Computed values

[at 1550 nm, r2SCAN carried to HSE06's gap by Miller's rule] rhombohedral BaO6PbTi2 (R3m, #160), wavelength: 1550: maximum phase-matched effective nonlinear coefficient at 1550 nm = 6.39 pm/V, NLO FOM d²/n³ (phase-matched, 1550 nm) = 3.14 pm²/V², powder SHG coefficient at 1550 nm = 10.41 pm/V, d_max (all polarizations parallel, 1550 nm) = 18.49 pm/V
[at 1550 nm, r2SCAN carried to HSE06's gap by Miller's rule] chalcopyrite LiInTe2 (I-42d), wavelength: 1550: maximum phase-matched effective nonlinear coefficient at 1550 nm = 0.00 pm/V, NLO FOM d²/n³ (phase-matched, 1550 nm) = 0.00 pm²/V², powder SHG coefficient at 1550 nm = 37.20 pm/V, d_max (all polarizations parallel, 1550 nm) = 50.82 pm/V
[at 1550 nm, r2SCAN carried to HSE06's gap by Miller's rule] monoclinic NbO4Sb (Cc, #9), wavelength: 1550: maximum phase-matched effective nonlinear coefficient at 1550 nm = 7.56 pm/V, NLO FOM d²/n³ (phase-matched, 1550 nm) = 4.51 pm²/V², powder SHG coefficient at 1550 nm = 8.43 pm/V, largest second-harmonic d coefficient for all-parallel polarisations at a fundamental wavelength of 1550 nm = 18.11 pm/V
[at 1550 nm, r2SCAN carried to HSE06's gap by Miller's rule] zinc blende boron nitride, wavelength: 1550: maximum phase-matched effective nonlinear coefficient at 1550 nm = 0.00 pm/V, NLO FOM d²/n³ (phase-matched, 1550 nm) = 0.00 pm²/V², powder SHG coefficient at 1550 nm = 1.72 pm/V, d_max (all polarizations parallel, 1550 nm) = 2.35 pm/V
[at 1550 nm, r2SCAN carried to HSE06's gap by Miller's rule] rhombohedral Bi2ZnTiO6 (bismuth zinc titanate) (R3, #146), wavelength: 1550: maximum phase-matched effective nonlinear coefficient at 1550 nm = 4.88 pm/V, NLO FOM d²/n³ (phase-matched, 1550 nm) = 1.77 pm²/V², powder SHG coefficient at 1550 nm = 7.06 pm/V, d_max (all polarizations parallel, 1550 nm) = 9.04 pm/V
[at 1550 nm, r2SCAN carried to HSE06's gap by Miller's rule] MgZnTi2O6 (R3), wavelength: 1550: maximum phase-matched effective nonlinear coefficient at 1550 nm = 2.18 pm/V, NLO FOM d²/n³ (phase-matched, 1550 nm) = 0.48 pm²/V², powder SHG coefficient at 1550 nm = 7.24 pm/V, d_max (all polarizations parallel, 1550 nm) = 15.63 pm/V